Simulation summary

Task: estimate the DFT (PBE) result for LuCo4B (P6/mmm) (spins ferromagnetic) (remark: doubtful: it includes the strain energy of another functional's geometry).
Answer: formation enthalpy -0.29 eV per atom

Q: What does DFT (PBEsol) give for MgHgZnS3 (P3m1)?
A: The formation enthalpy is -0.65 eV per atom.

Q: What does PBE+D3(BJ) give for Ti4S3Se3Te2 (Pm)?
A: The formation enthalpy is -1.00 eV per atom.

Q: What does DFT-LDA give for ordered AlSb0.5As0.5 (Pmn21)?
A: The formation enthalpy is -0.28 eV per atom.